## FeAl2F9 (P-3m1)
PBE+U results
magnetization M: 0.42 μ_B/atom